DFT results

crystal & symmetry & case & method & remark & result \\
\hline
GaHf$_{2}$N & P6$_{3}$/mmc & - & r2SCAN & - & lattice constant a 3.205 Å; lattice constant c 13.83 Å; density 11.90 g/cm³; mean distance to the nearest neighbour 2.398 Å; shortest distance between two atoms 2.240 Å \\
ReZrS$_{4}$ & - & Ta substitutional on Re ($\mathrm{Ta_{Re}}$) in a sheet, sublattice concentration 1/6 & PBEsol & - & ionization potential 5.71 eV \\
Al$_{6}$GaP$_{4}$As$_{3}$ & R3m & neutral Ga antisite on the P site ($\mathrm{Ga_{P}}$) (site 4 of 4), supercell of 42 atoms & SOGGA & doubtful: the moment doesn't fit the electron count, so bands are partly filled on this k-mesh & net spin moment of the cell 1.75 μB; largest spin moment on one atom 0.290 μB \\
PdKRb$_{2}$F$_{6}$ & I4/m & neutral interstitial F ($\mathrm{F_{i}}$), 30-atom supercell, elemental reference states & r²SCAN-L & doubtful: it includes the strain energy of another functional's geometry & defect formation energy -1.14 eV \\
B$_{3}$NPAs (010) surface & Cm & 4.4 Å thin film & PBEsol & - & ionization potential 5.28 eV \\
LaSbP2 & Cm & (010) surface, 11.9 Å film & r2SCAN & - & mean distance to the nearest neighbour 2.626 Å; distance between the film's outermost nuclei 10.47 Å \\
TiInO$_{2}$ & C2/m & - & r2SCAN & - & lattice constant a 5.731 Å; lattice constant b 3.308 Å; lattice constant c 6.332 Å; density 5.648 g/cm³; mean distance to the nearest neighbour 2.013 Å; mean distance from Ti to its 2 nearest neighbours 1.955 Å \\
Cd5Zn2STe6 & P1 & As substituting for Te (site 6 of 6), 1 in 12 & HSE06 & - & calculated widest gap near the Fermi level 1.453 eV; calculated gap between filled and empty levels 0.000 eV \\
RuLaBa$_{2}$O$_{6}$ & P$\bar{1}$ & neutral interstitial Ba ($\mathrm{Ba_{i}}$), supercell of 30 atoms & HISS & not the ground state; doubtful: the run may have ended in a false, metastable or unconverged electronic or spin state & calculated widest gap near the Fermi level 1.011 eV; calculated gap between filled and empty levels 0.000 eV; largest spin moment on one atom 1.649 μB \\
SnGe$_{2}$Te$_{3}$ & P2$_{1}$/m & - & PBEsol & - & energy of formation -0.09 eV per atom \\
Al$_{3}$Ag$_{2}$La$_{2}$ & C2/m & Si substitutional on Al ($\mathrm{Si_{Al}}$) (5-fold site), sublattice concentration 1/12 & HSE06 & - & substitution energy -0.20 eV \\
In$_{4}$RbI$_{5}$ (100) surface & I4/m & 10.9 Å thin film & HSE06 & - & calculated smallest direct gap 2.789 eV \\
InGa2AlAs4 & I-4 & neutral Al-on-In antisite, 32-atom cell, from the pure elements & optB88-vdW & doubtful: it includes the strain energy of another functional's geometry & defect formation energy -0.84 eV \\
Bi$_{2}$Au$_{7}$CdPd$_{8}$ & Cm & - & PBEsol & - & density 15.16 g/cm³; mean distance to the nearest neighbour 2.828 Å; lattice constant a 9.583 Å; lattice constant b 8.687 Å; lattice constant c 7.992 Å; β of the conventional cell 114.7 ° \\
Sb$_{2}$OS$_{2}$ (antimony oxysulfide) & Cmc2$_{1}$ & - & TASK & - & hole mass (harmonic mean over directions) 0.532 m_e \\
Sn$_{2}$CuAu (11$\bar{2}$0) surface & R$\bar{3}$ & 3.7 Å thin film & r2SCAN & - & surface energy 0.59 J/m² \\